DFT results

At the HSE level, a sheet of Sn2SeTe (+2% biaxial strain in its plane) shows an average nearest-neighbour interatomic distance of 2.779 angstrom, a geometric thickness (center to center of the outermost atoms) of 2.844 angstrom, a smallest first-neighbour distance of tellurium of 2.897 angstrom and a largest Te–ligand distance in the first coordination shell of 3.469 angstrom.
According to GGA-PBEsol, CrZrN2 (C2/m) (spins 120° spiral) has an average nearest-neighbour interatomic distance of 2.079 angstrom.
At the GGA-PBEsol level, Co2Nb (P63/mmc, #194) (-4.5% equibiaxial strain in (10-10), other strain components zero) shows an average nearest-neighbour interatomic distance of 2.372 angstrom, a smallest first-neighbour distance of niobium of 2.626 angstrom and a largest Nb–ligand distance in the first coordination shell of 2.864 angstrom.
At the r²SCAN level, inverse perovskite AlYb3C (lattice fixed to that of Yb3InC) (remark: doubtful: two programs disagree under PBEsol) shows an average nearest-neighbour interatomic distance of 2.695 angstrom and a mean bond length between the Al site and its 12 nearest neighbours of 3.519 angstrom.
According to r2SCAN+D3(BJ), vanadium(III) bromide (VBr3) (C2/m, #12) (magnetic moments reversed on every other (100) plane) (remark: doubtful) has an average nearest-neighbour interatomic distance of 2.501 angstrom.
At the r2SCAN+D3(BJ) level, Ga2K2S3Se (R3m, #160) (lattice fixed to that of Tl2Ga2S3Se) shows an average nearest-neighbour interatomic distance of 2.614 angstrom and a mean bond length between the K site and its 4 nearest neighbours of 2.923 angstrom.
According to rev-vdW-DF2, VTeSe (P-3m1, #164) (lattice fixed to that of SnTeSe) has an average nearest-neighbour interatomic distance of 2.684 angstrom and a mean bond length between the V site and its 6 nearest neighbours of 2.710 angstrom.
At the r²SCAN level, Co2Lu2LaB2O3 (I4/mmm, #139) (lattice fixed to that of LaY2Co2B2O3) shows an average nearest-neighbour interatomic distance of 2.064 angstrom and a mean bond length between the Lu site and its 13 nearest neighbours of 2.703 angstrom.
According to GGA-PBEsol, Mg3Au4Mn (I4/mmm, #139) (+2.25% equibiaxial strain in (001), other strain components zero) has an average nearest-neighbour interatomic distance of 2.814 angstrom, a smallest first-neighbour distance of gold of 2.805 angstrom and a largest Au–ligand distance in the first coordination shell of 3.331 angstrom.
According to r²SCAN, CoRhScSi2 (C2, #5) (under uniaxial strain of +1% in the [100] direction, other dimensions fixed) has an average nearest-neighbour interatomic distance of 2.400 angstrom, a smallest first-neighbour distance of silicon of 2.225 angstrom and a largest Si–ligand distance in the first coordination shell of 2.383 angstrom.
At the r²SCAN level, Sn2GePb (P-6m2) (+1.6% biaxial strain in the (10-10) plane, other dimensions held) shows an average nearest-neighbour interatomic distance of 2.747 angstrom, a smallest first-neighbour distance of lead of 2.882 angstrom and a largest Pb–ligand distance in the first coordination shell of 3.028 angstrom.
At the r²SCAN level, W3TiC2N2 (P3m1, #156) (lattice fixed to that of CrW3C2N2) shows an average nearest-neighbour interatomic distance of 2.134 angstrom and a mean bond length between the Ti site and its 6 nearest neighbours of 2.150 angstrom.